First-principles data

## low-density a-InGaZnO4 (ρ = 5.53 g/cm³), metal with a share of the trapped electrons at an O vacancy holding one H (charge -1; with two electrons trapped on metals)
DFT (r2SCAN) results
remark: such values missed their lab check; a learned potential made the glass; some sites may ionize in a larger cell; some sites aren't minima in HSE06; some sites include a lasting rearrangement of the glass; most sites are probably less stable than at charge +1
absolute ⁶⁷Zn C_Q (mean of 12 sites where that metal is Zn): 32.3 MHz
smallest magnitude of C_Q = e²qQ/h for ⁶⁷Zn among 12 sites where the species is Zn: 17.5 MHz
maximum magnitude of the ⁶⁷Zn quadrupolar coupling constant C_Q over 12 sites where that atom is Zn: 50.0 MHz
spread (1 s.d.) in the absolute value of the nuclear quadrupole coupling constant C_Q of ⁶⁷Zn among 12 sites where the atom is zinc: 10.1 MHz

## In-Ga-Zn oxide (amorphous, 1:2:1 metal atomic ratio), nearest metal to an H on metal at an O vacancy holding one H (charge -1; with two electrons trapped on metals)
DFT (r2SCAN) results
remark: such values missed their lab check; a learned potential made the glass; some sites may ionize in a larger cell; some sites include a lasting rearrangement of the glass; most sites are probably less stable than at charge +1
absolute ⁶⁷Zn C_Q (mean of 9 sites where that metal is Zn): 17.9 MHz
smallest magnitude of C_Q = e²qQ/h for ⁶⁷Zn among 9 sites where the species is Zn: 8.0 MHz
maximum magnitude of the ⁶⁷Zn quadrupolar coupling constant C_Q over 9 sites where that atom is Zn: 27.3 MHz
spread (1 s.d.) in the absolute value of the nuclear quadrupole coupling constant C_Q of ⁶⁷Zn among 9 sites where the atom is zinc: 6.3 MHz
average absolute quadrupolar coupling constant C_Q of Zn-67, 5 sites bonded to 3 O and 1 H: 18.6 MHz
average absolute quadrupolar coupling constant C_Q of Zn-67, 4 sites bonded to 4 O and 1 H: 17.1 MHz

## amorphous In-Ga-Zn oxide (In:Ga:Zn = 5:1:3), nearest metal to an H on metal at an O vacancy holding one H (charge +1)
LAK on r2SCAN geometries results
remark: such values missed their lab check; a learned potential made the glass; some sites include a lasting rearrangement of the glass
absolute ⁶⁷Zn C_Q (mean of 6 sites where that metal is Zn): 20.8 MHz
smallest magnitude of C_Q = e²qQ/h for ⁶⁷Zn among 6 sites where the species is Zn: 12.5 MHz
maximum magnitude of the ⁶⁷Zn quadrupolar coupling constant C_Q over 6 sites where that atom is Zn: 39.2 MHz
spread (1 s.d.) in the absolute value of the nuclear quadrupole coupling constant C_Q of ⁶⁷Zn among 6 sites where the atom is zinc: 9.9 MHz

## amorphous In-Zn oxide (In:Zn = 1:5), metal with a share of the trapped electrons at an O vacancy (charge 0)
HSE06 on r2SCAN geometries results
remark: such values missed their lab check; a learned potential made the glass; some sites may ionize in a larger cell; some sites include a lasting rearrangement of the glass
absolute ⁶⁷Zn C_Q (mean of 29 sites where that metal is Zn): 21.8 MHz
smallest magnitude of C_Q = e²qQ/h for ⁶⁷Zn among 29 sites where the species is Zn: 9.6 MHz
maximum magnitude of the ⁶⁷Zn quadrupolar coupling constant C_Q over 29 sites where that atom is Zn: 55.3 MHz
spread (1 s.d.) in the absolute value of the nuclear quadrupole coupling constant C_Q of ⁶⁷Zn among 29 sites where the atom is zinc: 12.2 MHz
site-averaged ⁶⁷Zn quadrupolar coupling magnitude abs(C_Q) over 4 sites bonded to 2 O: 43.2 MHz
site-averaged ⁶⁷Zn quadrupolar coupling magnitude abs(C_Q) over 25 sites bonded to 3 O: 18.4 MHz